## Al2Cu (space group P-3m1), (10-10) surface, 4.9 Å film
PBEsol results
nearest-neighbor distance averaged over all atoms: 2.433 Å
slab thickness between the outermost nuclei: 3.590 Å
separation of the closest pair of atoms: 2.425 Å

## monoclinic BiSbSe₂Te (space group P2/m), sheet, layer count 1
PBE+D3(BJ) results
nearest-neighbor distance averaged over all atoms: 2.880 Å
out-of-plane distance between the outermost atoms: 7.286 Å
cell length a: 4.140 Å
length of lattice vector b: 7.186 Å